Calculated properties

formula & symmetry & theory & remark & average electron effective mass [m₀] \\
\hline
Ba2CdSeO6 & Fm-3m & DFT (r2SCAN) & - & 0.20 \\
K3LaY2Te6 & C2/m & DFT (PBEsol) & doubtful & 0.47 \\
Al5P4Sb & Imm2 & r2SCAN+D4 & - & 0.33 \\
GaNbO4 (gallium niobate) & F-43m & WC & - & 3.55 \\
Cs2BiOF5 & I4mm & DFT (LDA) & - & 1.05 \\
GaAl2As3 & P31m & PBEsol+D3 & - & 0.10 \\
Cs2Sn2Br5I & Amm2 & EV93 & - & 0.21 \\
Al4P3N & P-43m & DFT (r2SCAN) & - & 0.27 \\
CsNa2As & Fm-3m & AM05 & - & 0.07 \\
AgMn2TlTe4 & I-42m & HISS & - & 0.20 \\
Sr3Zn3BiAs2H3 & R3 & r2SCAN+SOC & - & 0.12 \\
Mg3Ta2O8 & R-3m & DFT (PBEsol) & - & 0.44 \\
Ca2InO3Cl & P4/nmm & r2SCAN+D3(BJ) & - & 0.43 \\
Sr2Ca2IBr7 & Cm & rVV10 & - & 0.34 \\
Mg3CdAs8 & C222 & DFT (PBEsol) & - & 0.13 \\
TiHf2O6 & P-31m & TM & doubtful & 1.46 \\
Na2AuBr & Fm-3m & DFT (r2SCAN) & - & 0.28 \\
Ba3HfTi2O9 & P-3m1 & DFT (PBEsol) & - & 0.62 \\
MgAu2SiSe4 & Pmn2_1 & hybrid DFT (HSE06) & - & 0.35 \\
Cd3MgSe2Te2 & P3m1 & DFT (LDA) & - & 0.08 \\
KNaAu2Se2 & Amm2 & DFT (PBEsol) & - & 0.34 \\
GaAlSTe2 & Cc & AK13 & - & 0.87 \\
Na6O2S & P-31m & DFT (r2SCAN) & - & 0.34 \\
K3Ag3Bi2 & R-3m & DFT (PBEsol) & - & 0.20 \\